Simulation summary

formula & space group & theory & E$_{form}$ [eV atom⁻¹] \\
\hline
HfZn$_5$Zr$_4$ & P4/mmm & DFT-r2SCAN & -0.31 \\
Li3ScI6 & C2 & r2SCAN+rVV10 & -1.39 \\